Computed values

crystal  space group  theory  remark  energy of mixing from CoAu2Ga2 and NiAu2Ga2 in the P3m1 structure [meV/atom]
Au6 Co1 Ga6 Ni2  #146  BEEF-vdW  doubtful: it includes the strain energy of another functional's geometry  4.856